DFT results

Compound & Space group & Case & Functional & Remark & Result \\
\hline
Cd1 Mg5 O6 & P$\bar{6}$m2 & - & HSE06 & - & volume per atom 12.0 Å³ per atom \\
Cu1 Hf2 Ru1 & Fm$\bar{3}$m & - & PBEsol & without LO-TO splitting & highest Γ-point phonon frequency 163 1/cm \\
As1 B3 P1 Sb1 & P3m1 & [0001] axis strained uniaxially by -0.8% & HSE06 & - & calculated E$_{g}$ (direct) 2.235 eV \\
In4PAsSb2 & R3m & at 1 GPa & PBEsol & - & lowest zone-center optical phonon frequency (negative if imaginary) 26.48 1/cm \\
HfMoSn & I4mm & - & PET-OMat-S (machine-learned potential) & - & volume per atom 19.4 Å³ per atom \\
Cu1 Mg1 Y2 & P4mm & same cell size and shape as MgY$_{2}$Ag & LAK & - & magnetic moment per atom 0.00 μB per atom \\
PbB2SnO6 & R-3 & +3% uniaxial strain along [0001], other dimensions held & optPBE-vdW & - & strain energy per atom 3.281 meV/atom; uniaxial stress (tension positive) 3.155 GPa \\
MgGa2HfO6 & R3 & - & MACE-MPA-0 (machine-learned potential) & - & volume per atom 10.8 Å³ per atom \\
La1 Li1 Se4 Sr2 & P2/m & - & PET-OMat-S (machine-learned potential) & - & isotropic shear modulus μ (Hill approximation) 23.98 GPa; polycrystalline Young's modulus (Hill) 60.16 GPa; ν$_{VRH}$ 0.255; longitudinal sound velocity v$_{l}$ (polycrystalline) 3.998 km s⁻¹; speed of sound (shear waves, polycrystal) 2.294 km s⁻¹; Debye temperature derived from elastic moduli 246.9 K \\
Ca1 Ni3 Zn2 & P6/mmm & same cell size and shape as CaNi$_{3}$Al$_{2}$ & r2SCAN & - & average nearest-neighbor distance 2.512 angstrom; ⟨d⟩ from the Zn site to its 6 NNs 2.408 angstrom \\
Nb1 Pt1 Tl1 & F$\bar{4}$3m & - & LDA & - & m$_{e}$* 0.16 m_e \\
ordered Cd$_{0.5}$Zn$_{0.5}$Se & I$\bar{4}$2d & - & Stillinger-Weber (force field) & - & volume per atom 25.1 Å³ per atom \\
Hf2 Ir1 Mg1 & Fm$\bar{3}$m & - & optB88-vdW & - & volume per atom 18.7 Å³ per atom \\
Hf3Rh & Fm-3m & - & r2SCAN & doubtful: two programs disagree under PBEsol & room-temperature resistivity 45.5 uOhm cm \\
Au8 Cr1 Zr1 & P4/m & same cell size and shape as ZrTiAu$_{8}$ & PBEsol & - & lowest zone-center optical phonon frequency (negative if imaginary) 58.99 1/cm \\
BiAs3S6 & P21/m & - & LDA & doubtful: it includes the strain energy of another functional's geometry & heat of formation -0.26 eV atom⁻¹ \\
Mo3WN2 & Pmm2 & +2% uniaxial strain along [001] & HSE06 & without LO-TO splitting & highest Γ-point phonon frequency 598 1/cm \\
Al5 In1 Sb6 & P3m1 & same cell size and shape as InGa$_{5}$Sb$_{6}$ & PBEsol & without LO-TO splitting & highest Γ-point phonon frequency 328 1/cm \\
Li3Ag2AuAt6 & P31m & - & HSE06 & - & mixing energy relative to LiAgAt$_{2}$ and LiAuAt$_{2}$ in the P3m1 structure 1.314 meV/atom \\
Al1 In1 Te3 & P2$_{1}$/m & - & HSE06+D3 & - & volume per atom 35.4 Å³ per atom \\
Hg1 Pb2 S4 Zn1 & P$\bar{4}$2m & same cell size and shape as ZnCd$_{2}$HgS$_{4}$ & HSE06 & without LO-TO splitting & highest Γ-point phonon frequency 365 1/cm \\
Cd4 Hg2 S3 Se2 Te1 & C2 & under 6 GPa pressure & HSE06 & - & calculated E$_{g}$ (direct) 1.277 eV \\
Al1 Mn1 S2 Sc1 Se2 & P1 & - & LDA+U & - & calculated energy band gap 2.04 eV \\
TaMoCSe2 & P3m1 & - & HSE06+D3(BJ) & - & density of states within about 0.2 eV of the Fermi energy 0.274 states/eV per atom; isotropic shear modulus μ (Hill approximation) 68.39 GPa; polycrystalline Young's modulus (Hill) 166.0 GPa; elastic constant C$_{11}$ 271.1 GPa; elastic constant C$_{12}$ 76.65 GPa; elastic constant C$_{13}$ 36.35 GPa \\